First-principles data

γ-SrRh₂As₂, (101)-oriented surface, 19.1 Å film
functional: r2SCAN+SOC
density of states within about 0.2 eV of the Fermi level: 0.485 states/eV per atom